| Formula | Space group | Case | Functional | Remark | Substitutional energy [eV] |
|---|---|---|---|---|---|
| TaNb2Mo3 | No. 65 | manganese incorporated on the molybdenum sublattice (next to 4 Mo and 4 Nb), 1 in 12 | r²SCAN | - | 0.89 |
| Zn3SSe2 | No. 9 | iodine incorporated on the sulfur sublattice, 1 in 6 | r2SCAN+D3(BJ) | doubtful: it includes the strain energy of another functional's geometry | 2.89 |